Calculated properties

aqueous-phase deprotonation step [MoO2(C2H4NO2)(OH)(H2O)] → [MoO3(C2H4NO2)(H2O)]⁻ + H⁺, ligand, in any protonation state: glycinate
functional: ωB97M-V/SMD//B3LYP-D4 with no outer waters and a literature proton hydration energy
remark: this method missed its lab check; the method's mean absolute error on like measurements is 4.1 log units
acidity constant pK_a at 25 °C: 2.4
ΔG°_rxn(25 °C): 13.9 kJ mol⁻¹

acid dissociation [TeO(OH)2(H2O)] ⇌ [TeO2(OH)]⁻ + H2O + H⁺ in aqueous solution
functional: DLPNO-CCSD(T)/CBS//B3LYP-D4 plus ωB97M-V/SMD solvation with no outer waters and a literature proton hydration energy
remark: the same calculation in ωB97M-V/SMD missed its lab check; the method's mean absolute error on like measurements is 4.4 log units
acidity constant pK_a at 25 °C: 6.3

H⁺ release from [Ba(NH3)(H2O)8]²⁺ yielding [Ba(NH3)(OH)(H2O)6]⁺ + H2O in water
functional: ωB97M-V/SMD//B3LYP-D4 with no outer waters and a literature proton hydration energy
remark: this method missed its lab check; the method's mean absolute error on like measurements is 4.1 log units
acidity constant pK_a at 25 °C: 13.9
ΔG°_rxn(25 °C): 79.4 kJ mol⁻¹

aqueous-phase deprotonation step [Cu(OH)(H2O)] → [Cu(OH)2]⁻ + H⁺
functional: DLPNO-CCSD(T)/CBS//B3LYP-D4 plus ωB97M-V/SMD solvation with no outer waters and a literature proton hydration energy
remark: the same calculation in ωB97M-V/SMD missed its lab check; the method's mean absolute error on like measurements is 4.4 log units
acidity constant pK_a at 25 °C: 10.4

aqueous-phase deprotonation step [CrCl3(H2O)3] → [CrCl3(OH)(H2O)2]⁻ + H⁺
functional: ωB97M-V/C-PCM//B3LYP-D4 with no outer waters and a literature proton hydration energy
remark: the same calculation in ωB97M-V/SMD missed its lab check
acidity constant pK_a at 25 °C: 3.6

the aqueous equilibrium [GaF(H2O)5]²⁺ ⇌ [GaF(OH)(H2O)4]⁺ + H⁺
functional: PBE0-D3(BJ)/SMD//B3LYP-D4 with 12 explicit outer waters
remark: the same calculation in ωB97M-V/SMD missed its lab check; the method's mean absolute error on like measurements is 2.2 log units
acidity constant pK_a at 25 °C: 3.1

H⁺ release from [ScCl(H2O)7]²⁺ yielding [ScCl(OH)(H2O)4]⁺ + 2 H2O in water
functional: PBE0-D3(BJ)/SMD//B3LYP-D4 with no outer waters and a literature proton hydration energy
remark: the same calculation in ωB97M-V/SMD missed its lab check; the method's mean absolute error on like measurements is 4.1 log units
acidity constant pK_a at 25 °C: -3.7

the aqueous equilibrium [Co(H2O2)(O2)(H2O)4]⁺ ⇌ [Co(HO2)(O2)(H2O)4] + H⁺, ligand, in any protonation state: peroxide
functional: PBE0-D3(BJ)/SMD//B3LYP-D4 with 12 explicit outer waters
remark: the same calculation in ωB97M-V/SMD missed its lab check; the method's mean absolute error on like measurements is 2.2 log units; a ligand is largely a radical, so the oxidation state is only formal
acidity constant pK_a at 25 °C: 5.1

reaction [Cu(OH)(H2O)5]⁺ ⇌ [Cu(OH)2(H2O)3] + H2O + H⁺ in aqueous solution
functional: ωB97M-V/SMD//B3LYP-D4 with no outer waters and a literature proton hydration energy
remark: this method missed its lab check; the method's mean absolute error on like measurements is 4.1 log units
acidity constant pK_a at 25 °C: 7.1
ΔG°_rxn(25 °C): 40.4 kJ mol⁻¹

the aqueous equilibrium [Ni(C2HO4)(H2O)5]⁺ ⇌ [Ni(C2O4)(H2O)4] + H2O + H⁺, ligand, in any protonation state: oxalate
functional: ωB97M-V/C-PCM//B3LYP-D4 with no outer waters and a literature proton hydration energy
remark: the same calculation in ωB97M-V/SMD missed its lab check
acidity constant pK_a at 25 °C: -1.3

dissociation of [Y(OH)2(H2O)5]⁺ into [Y(OH)3(H2O)4] and H⁺ in aqueous solution
functional: r²SCAN-D4/SMD//B3LYP-D4 with 12 explicit outer waters
remark: the same calculation in ωB97M-V/SMD missed its lab check; the method's mean absolute error on like measurements is 2.6 log units
acidity constant pK_a at 25 °C: 8.4

aqueous-phase deprotonation reaction [Ni(NH3)3(H2O)3]²⁺ → [Ni(NH3)3(OH)(H2O)2]⁺ + H⁺
functional: LC-ωPBE-D3(BJ)/SMD//B3LYP-D4 with no outer waters and a literature proton hydration energy
remark: the same calculation in ωB97M-V/SMD missed its lab check; the method's mean absolute error on like measurements is 4.1 log units
acidity constant pK_a at 25 °C: 15.2

deprotonation of C6H10N3O2⁺ to C6H9N3O2 and H⁺ in aqueous solution, ligand, in any protonation state: L-histidinate
functional: ωB97M-V/C-PCM//B3LYP-D4 with no outer waters and a literature proton hydration energy
remark: the same calculation in ωB97M-V/SMD missed its lab check
acidity constant pK_a at 25 °C: 3.1

aqueous-phase deprotonation reaction [RuF(H2O)5]²⁺ → [RuF(OH)(H2O)4]⁺ + H⁺
functional: r²SCAN-D4/SMD//B3LYP-D4 with no outer waters and a literature proton hydration energy
remark: the same calculation in ωB97M-V/SMD missed its lab check; the method's mean absolute error on like measurements is 4.0 log units
acidity constant pK_a at 25 °C: -2.6

reversible dissociation of C2H4O2S(aq) to C2H3O2S⁻(aq) and H⁺(aq), ligand, in any protonation state: thioglycolate
functional: ωB97M-V/SMD//B3LYP-D4 with 12 explicit outer waters plus a DLPNO-CCSD(T) correction found without them
remark: the method's mean absolute error on like measurements is 1.0 log units
acidity constant pK_a at 25 °C: 5.3

dissociation of [Y(H2O)8]³⁺ into [Y(OH)(H2O)7]²⁺ and H⁺ in water
functional: DLPNO-CCSD(T)/CBS//B3LYP-D4 plus ωB97M-V/SMD solvation with no outer waters and a literature proton hydration energy
remark: the same calculation in ωB97M-V/SMD missed its lab check; the method's mean absolute error on like measurements is 4.4 log units
acidity constant pK_a at 25 °C: 8.3